| crystal | space group | system | method | avg. 1NN radial relaxation around the defect (+ outward, − inward) [Å] | displacement d_max of the most displaced host atom [Å] |
|---|---|---|---|---|---|
| Na4LiF5 | No. 166 | neutral missing sodium atom (VNa) (site 1 of 2), calculated in a cell of 30 atoms | DFT (PBEsol) | 0.138 | 0.141 |
| TaMo2Cu2Al6 | No. 8 | neutral tantalum on the molybdenum site (TaMo) (next to 8 Al, 3 Cu and 1 Mo), calculated in a cell of 33 atoms | DFT (PBE) | 0.022 | 0.064 |
| Zn3CdAs8 | No. 21 | neutral missing arsenic atom (VAs) (next to 2 As, 1 Cd and 1 Zn), calculated in a cell of 24 atoms | r2SCAN meta-GGA | -0.100 | 0.713 |
| TeSe5 | No. 1 | neutral selenium on the tellurium site (SeTe), calculated in a cell of 30 atoms | DFT (PBE) | -0.067 | 0.083 |
| Ru2HgSi | No. 123 | neutral missing ruthenium atom (VRu), calculated in a cell of 32 atoms | DFT (PBEsol) | -0.026 | 0.116 |
| Al3NO3 | No. 166 | neutral missing aluminum atom (VAl) (next to 1 N and 3 O), calculated in a cell of 28 atoms | DFT (PBEsol) | 0.122 | 0.128 |
| WSeTe | No. 187 | neutral tellurium on the tungsten site (TeW) (next to 6 Se), calculated in a cell of 36 atoms | rev-vdW-DF2 | 0.221 | 0.284 |
| W3Mo5N8 | No. 8 | neutral missing nitrogen atom (VN) (site 3 of 6), calculated in a cell of 32 atoms | r2SCAN meta-GGA | 0.031 | 0.182 |
| ZrTiO4 | No. 13 | neutral missing zirconium atom (VZr), calculated in a cell of 36 atoms | DFT (PBEsol) | 0.311 | 1.340 |
| SnZrGe2Si2N8 | No. 6 | neutral silicon on the germanium site (SiGe) (site 2 of 2), calculated in a cell of 28 atoms | DFT (PBE) | -0.088 | 0.114 |
| CsRbI2 | P4/mmm | neutral Cs-on-Rb antisite, 32-atom cell | DFT (PBEsol) | 0.041 | 0.042 |
| Hf2ZrTiN4 | No. 10 | neutral hafnium on the zirconium site (HfZr), calculated in a cell of 32 atoms | DFT (PBEsol) | -0.030 | 0.033 |